DFT results

Crystal; Symmetry; Case; Theory; Result
pyrochlore Lu2Ti2O7; -; under uniaxial strain of +1% in the [001] direction, other dimensions fixed; r2SCAN+rVV10+SOC; "ΔE vs. the undeformed cell 1.340 meV/atom; uniaxial normal stress (compression negative) 3.787 GPa"
ZrSi2-type HfGe2; -; biaxial ε∥ = -1.5%, (001) plane; PET-MAD-S 1.6 (machine-learned potential); "ΔE vs. the undeformed cell 4.592 meV/atom; direction-averaged in-plane stress σip (positive for tension) -2.755 GPa"
YP5; P21/m; under uniaxial strain of +1.6% in the [010] direction, other dimensions fixed; MACE-MPA-0 (machine-learned potential); "ΔE vs. the undeformed cell 2.192 meV/atom; uniaxial normal stress (compression negative) 2.104 GPa"
ordered Zn0.5Hg0.5Te; P3m1; biaxial ε∥ = +1.5%, (11-20) plane; WC; "ΔE vs. the undeformed cell 3.278 meV/atom; direction-averaged in-plane stress σip (positive for tension) 1.037 GPa"
HfSnO4; C2/c; biaxial ε∥ = +0.75%, (100) plane; r2SCAN+SOC; "ΔE vs. the undeformed cell 1.656 meV/atom; direction-averaged in-plane stress σip (positive for tension) 3.080 GPa"
TiNiCuAl; F-43m; biaxial ε∥ = -1%, (001) plane; EAM (force field); "ΔE vs. the undeformed cell -0.267 meV/atom; direction-averaged in-plane stress σip (positive for tension) 0.352 GPa"
InGa2P3; I-4m2; +1.2% biaxial strain in the (001) plane; r²SCAN; "ΔE vs. the undeformed cell 2.330 meV/atom; direction-averaged in-plane stress σip (positive for tension) 1.468 GPa"
ordered Cs0.2K0.8H; C2/m; biaxial ε∥ = -1%, (001) plane; GGA-PBEsol; "ΔE vs. the undeformed cell 0.450 meV/atom; direction-averaged in-plane stress σip (positive for tension) -0.308 GPa"
MgInAlO4; R3m; +3% uniaxial strain along [0001]; GGA-PBEsol; "ΔE vs. the undeformed cell 5.920 meV/atom; uniaxial normal stress (compression negative) 5.846 GPa"
ordered Sn0.25Ge0.75; P-4m2; biaxial ε∥ = +1%, (001) plane; PET-OMAD-S (machine-learned potential); "ΔE vs. the undeformed cell 1.272 meV/atom; direction-averaged in-plane stress σip (positive for tension) 0.800 GPa"
hexagonal diamond Si; P63/mmc; (10-10) biaxial strain, ε∥ = +3%, ε⊥ = 0; modified Tersoff (force field); "ΔE vs. the undeformed cell 25.99 meV/atom; direction-averaged in-plane stress σip (positive for tension) 6.455 GPa"
Zn6Te5S; Cm; biaxial ε∥ = -1%, (001) plane; PET-MAD-S 1.6+D3(BJ) (machine-learned potential); "ΔE vs. the undeformed cell 1.747 meV/atom; direction-averaged in-plane stress σip (positive for tension) -1.082 GPa"